DFT results

TiW3Mn4 in P-4m2 by r2SCAN => modulus of elasticity in shear 80 GPa, tensile modulus 200 GPa
BaYAuSe3 in P21/m by HSE06 => calculated min. direct gap 1.26 eV, calculated Eg (with SOC) 1.17 eV
tetragonal Mn₅Al₂Si₃ in P4/mmm by r2SCAN => volume per atom 14.0 Å³ per atom
monoclinic NbWO₄ in P2/c by r²SCAN+U => maximum local moment m_max 1.45 μ_B, magnetization 0.00 T, energy gain of the FM state over the most stable alternative spin configuration -111 meV per magnetic atom
tetragonal BaFe₂GeSe₆ in P42₁2 by r2SCAN => ΔHf -0.80 eV atom⁻¹
cubic Cs₃As₇ in F4̄3m by HSE06 => ΔHf -0.29 eV atom⁻¹
monoclinic TiSn₂O₄ in P2₁/c, treated as non-magnetic by r²SCAN+rVV10 => volume per atom 15.0 Å³ per atom
monoclinic Ti₂VO₆ in P2₁ by r²SCAN+U => ρ 4.36 g/cm³, energy above the lowest-energy combination of other phases 16 meV per atom
trigonal CuFeHf₂O₆ in P3̄1m by r²SCAN+U (remark: the magnetic order is undecided) => maximum local moment m_max 3.90 μ_B, magnetization 0.45 T, energy gain of the FM state over the most stable alternative spin configuration 1 meV per magnetic atom
orthorhombic Ba₃B₁₉O₇ in Pmn2₁, treated as non-magnetic by r2SCAN => ΔHf -1.38 eV atom⁻¹
triclinic BaGeO₂ in P1̄ by r2SCAN => calculated min. direct gap 0.39 eV
rhombohedral Ba₄Tc₃O₁₂ in R3̄m by PBEsol => modulus of elasticity in shear 64 GPa, tensile modulus 163 GPa
orthorhombic CoIBr in I2₁2₁2₁ by r²SCAN+rVV10 => ρ 4.62 g/cm³, energy above the lowest-energy combination of other phases 14 meV per atom, cohesive energy 3.06 eV atom⁻¹
tetragonal ZnV₂O₄ in I4₁/a by r²SCAN+U => ΔHf -2.34 eV atom⁻¹
monoclinic Ca₃Zn₃Sc₂S₉(1 1 0) surface in C2/c by r2SCAN => ionization potential 5.89 eV
Li2NiN in P6/mmm by r2SCAN => ΔHf -0.38 eV atom⁻¹